Simulation summary

r²SCAN run on tetragonal Co2RuIr (I-4m2) finished: DOS at the Fermi level = 1.14 per eV per atom
r2SCAN+rVV10 run on monoclinic Pd2VSe3 (P21/m) finished: mean net atomic charge of Pd from Bader analysis = -0.03 e, mean net atomic charge of V from Bader analysis = 1.35 e, mean net atomic charge of Se from Bader analysis = -0.43 e